Calculated properties

Formula; Case; Theory; Remark; Initial-state O 1s binding-energy shift (relative to its element's mean in the defect-free film) [eV]; Initial-state O 1s binding-energy shift (relative to the same atom without the defect) [eV]
non-crystalline InGaZnO4 formed by cooling at 3 kelvin per picosecond; "O atom (bonded to 2 In and 1 Ga; 3.75 Å from the defect) at an O vacancy holding two H (charge +2; as one H on metal and a hydroxyl; the missing O was bonded to 2 In, 1 Ga and 1 Zn; nearest metals Ga at 1.9 Å, Zn at 2.1 Å, In at 2.3 Å, In at 2.5 Å and Zn at 3.3 Å)"; r2SCAN; "not checked against measurements; a learned potential made the glass; without the cell's charged background, about 0.2 eV higher per unit of positive charge; with the core hole its sign may differ"; 0.12; -0.08